Computed values

Calculations on Ta on Hf's site in HfO2 [Pca21] (net spin 2 μB at charge -1 and 1 μB at charge -2) with HSE (remark: one charge is never the lowest (negative U); such energies were too low in their lab check) yield a vertical photoionization energy (electron release from charge -2) of 2.43 eV and a vertical emission energy if radiative (hole capture at charge -2) of 3.65 eV.

Calculations on Ga_{In} in bixbyite In₂O₃ (at the In site with 6 O neighbors (average distance 2.18 Å), spin moment 1 μB in the +1 charge state and 0 μB in the 0 charge state) with HISS (remark: the host also self-traps holes; such values missed their lab check) yield a vertical photoionization energy (hole release from charge +1) of 2.21 eV.

With HISS, we obtain for Rh_{Zr} in baddeleyite (O₂Zr) (spin magnetic moments of 3 and 2 μB in charge states +2 and +1, respectively) (remark: the same atoms are lower as another defect; the host also self-traps holes; such values missed their lab check) a vertical photoionization energy (hole release from charge +2) of 2.05 eV.

Calculations on Re_{Si} in alpha-quartz O₂Si (total magnetic moment 4 μB for q = -1 and 3 μB for q = -2, metastable configuration at q = -1) with HSE (remark: a lower electronic state was found; such energies were too low in their lab check) yield a vertical photoionization energy (electron release from charge -2) of 4.72 eV and a vertical emission energy if radiative (hole capture at charge -2) of 3.11 eV.

Calculations on As_{Ga} in wurtzite GaN [P6₃mc, No. 186] (spin magnetic moments of 1 and 0 μB in charge states +1 and 0, respectively) with DD-r2SCAN (remark: one charge is never the lowest (negative U); such values missed their lab check) yield a vertical photoionization energy (electron release from charge 0) of 2.36 eV and a vertical emission energy if radiative (hole capture at charge 0) of 1.33 eV.

With HSE, we obtain for Hᵢ in ordered Hf₀.₅Zr₀.₅O₂ [Pc, No. 7] (spin magnetic moments of 1 and 0 μB in charge states 0 and -1, respectively) (remark: one charge is never the lowest (negative U); a lower electronic state was found; such energies were too low in their lab check) a vertical photoionization energy (electron release from charge -1) of 4.91 eV.

Calculations on N_{O} in beta-Ga₂O₃ (3-fold Ga-coordinated O site, mean distance 1.87 Å, total magnetic moment 1 μB for q = +2 and 0 μB for q = +1, metastable configuration for q = +2) with HISS (remark: the host also self-traps holes; such values missed their lab check) yield a vertical photoionization energy (hole release from charge +2) of 2.14 eV.

Calculations on P_{N} in β-N₄Si₃ [P6₃/m, No. 176] (3-fold Si-coordinated N site, mean distance 1.74 Å, total magnetic moment 1 μB for q = -1 and 0 μB for q = -2, metastable configuration for q = -2) with DD-r2SCAN (remark: one charge is never the lowest (negative U); such values missed their lab check) yield a vertical photoionization energy (electron release from charge -2) of 3.06 eV and a vertical emission energy if radiative (hole capture at charge -2) of 3.89 eV.

Calculations on the (Ag_{Si} + Hᵢ) complex in diamond cubic Si [Fd3̄m, No. 227] (spin magnetic moments of 1 and 0 μB in charge states -1 and -2, respectively) with DD-r2SCAN (remark: this level is far from its measurements; such values missed their lab check) yield a vertical photoionization energy (electron release from charge -2) of 0.12 eV and a vertical emission energy if radiative (hole capture at charge -2) of 1.03 eV.